amorphous InGaZnO$_{4}$ with a low mass density of 5.24 g cm⁻³, Ga atom (bonded to 4 O; 3.62 Å from the defect) at interstitial H (charge -1; as a hydroxyl; nearest metals Zn at 2.7 Å, In at 2.7 Å, Ga at 3.0 Å, Ga at 3.1 Å and In at 3.2 Å)
functional: r2SCAN
remark: not checked against measurements; a learned potential made the glass; metals trap two of the electrons, and in HSE06 such forms are almost never as stable as charge +1; includes a lasting rearrangement of the glass; without the cell's charged background, about 0.2 eV higher per unit of positive charge; with the core hole its sign may differ
initial-state Ga 1s binding-energy shift (relative to its element's mean in the defect-free film): 0.16 eV
initial-state Ga 1s binding-energy shift (relative to the same atom without the defect): -0.01 eV